Simulation summary

1. amorphous InGaZnO4 of low density (5.24 g/cm³), In atom (bonded to 6 O; 3.86 Å from the defect) at an O vacancy holding one H (charge -1; as H on metal; the missing O was bonded to 2 In and 1 Ga; nearest metals Ga at 1.8 Å, In at 2.2 Å, In at 2.5 Å, Ga at 3.2 Å and In at 3.5 Å): DFT-r2SCAN (remark: not checked against measurements; a learned potential made the glass; metals trap two of the electrons, and in HSE06 such forms are almost never as stable as charge +1; includes a lasting rearrangement of the glass; without the cell's charged background, about 0.2 eV higher per unit of positive charge; with the core hole its sign may differ) In 1s BE shift (initial state only) vs. mean In BE of the defect-free film -0.09 eV, initial-state contribution to the In 1s binding energy shift, referenced to the same atom with no defect present -0.10 eV
2. a-InGaZnO (In:Ga:Zn = 4:1:1), In atom (bonded to 6 O; to 5 O without the defect; 2.99 Å from the defect) at interstitial H (charge -1; as H on metal; nearest metals In at 1.8 Å, In at 2.0 Å, In at 2.9 Å, In at 3.0 Å and Ga at 3.0 Å): DFT-r2SCAN (remark: not checked against measurements; a learned potential made the glass; usually not the lowest form at this charge; without the cell's charged background, about 0.2 eV higher per unit of positive charge; with the core hole its sign may differ) In 1s BE shift (initial state only) vs. mean In BE of the defect-free film 0.05 eV, initial-state contribution to the In 1s binding energy shift, referenced to the same atom with no defect present -0.35 eV
3. a-InGaZnO (In:Ga:Zn = 5:1:3), In atom (bonded to 5 O; to 6 O without the defect; 2.33 Å from the defect) at an O vacancy (charge +2; the missing O was bonded to 2 In, 1 Ga and 1 Zn; nearest metals In at 2.3 Å, In at 2.3 Å, Zn at 2.5 Å, Ga at 2.9 Å and In at 3.3 Å): DFT-r2SCAN (remark: not checked against measurements; a learned potential made the glass; the structure isn't a minimum in HSE06; includes a lasting rearrangement of the glass; without the cell's charged background, about 0.2 eV higher per unit of positive charge; with the core hole its sign may differ) In 1s BE shift (initial state only) vs. mean In BE of the defect-free film 0.07 eV, initial-state contribution to the In 1s binding energy shift, referenced to the same atom with no defect present -0.13 eV
4. a-InGaZnO (In:Ga:Zn = 2:2:1), In atom (bonded to 6 O; 2.86 Å from the defect) at interstitial H (charge +1; as a hydroxyl; nearest metals Ga at 2.4 Å, Zn at 2.5 Å, Ga at 2.5 Å, Ga at 2.8 Å and In at 2.9 Å): DFT-r2SCAN (remark: not checked against measurements; a learned potential made the glass; includes a lasting rearrangement of the glass; without the cell's charged background, about 0.2 eV higher per unit of positive charge; with the core hole its sign may differ) In 1s BE shift (initial state only) vs. mean In BE of the defect-free film -0.08 eV, initial-state contribution to the In 1s binding energy shift, referenced to the same atom with no defect present -0.14 eV
5. a-InGaZnO (In:Ga:Zn = 2:1:3), In atom (bonded to 5 O; to 6 O without the defect; 3.67 Å from the defect) at an O vacancy (charge +2; the missing O was bonded to 1 In and 2 Zn; nearest metals Zn at 2.2 Å, Zn at 2.3 Å, In at 2.4 Å, Zn at 3.1 Å and In at 3.1 Å): DFT-r2SCAN (remark: not checked against measurements; a learned potential made the glass; without the cell's charged background, about 0.2 eV higher per unit of positive charge; with the core hole its sign may differ) In 1s BE shift (initial state only) vs. mean In BE of the defect-free film 0.33 eV, initial-state contribution to the In 1s binding energy shift, referenced to the same atom with no defect present 0.51 eV
6. amorphous In-Ga-Zn oxide (In:Ga:Zn = 1:2:1), In atom (bonded to 5 O; 3.10 Å from the defect) at an O vacancy holding two H (charge 0; as two H on metals; the missing O was bonded to 1 In, 2 Ga and 1 Zn; nearest metals Ga at 1.8 Å, Ga at 2.1 Å, In at 2.1 Å, Zn at 2.6 Å and Zn at 3.6 Å): DFT-r2SCAN (remark: not checked against measurements; a learned potential made the glass; with the core hole its sign may differ) In 1s BE shift (initial state only) vs. mean In BE of the defect-free film 0.03 eV, initial-state contribution to the In 1s binding energy shift, referenced to the same atom with no defect present -0.01 eV
7. a-InGaZnO (In:Ga:Zn = 5:1:6), In atom (bonded to 6 O; to 5 O without the defect; 3.94 Å from the defect) at interstitial H (charge -1; as H on metal; nearest metals Zn at 1.7 Å, Zn at 1.8 Å, In at 2.6 Å, In at 2.9 Å and Ga at 3.0 Å): DFT-r2SCAN (remark: not checked against measurements; a learned potential made the glass; usually not the lowest form at this charge; without the cell's charged background, about 0.2 eV higher per unit of positive charge; with the core hole its sign may differ) In 1s BE shift (initial state only) vs. mean In BE of the defect-free film 0.04 eV, initial-state contribution to the In 1s binding energy shift, referenced to the same atom with no defect present -0.23 eV
8. a-InGaZnO (In:Ga:Zn = 3:1:2), In atom (bonded to 4 O and 2 H; to 5 O without the defect; 2.05 Å from the defect) at an O vacancy holding two H (charge 0; as two H on metals; the missing O was bonded to 2 In and 1 Ga; nearest metals Ga at 1.8 Å, In at 2.1 Å, In at 2.4 Å, Ga at 3.4 Å and Zn at 3.5 Å): DFT-r2SCAN (remark: not checked against measurements; a learned potential made the glass; with the core hole its sign may differ) In 1s BE shift (initial state only) vs. mean In BE of the defect-free film 0.64 eV, initial-state contribution to the In 1s binding energy shift, referenced to the same atom with no defect present 0.28 eV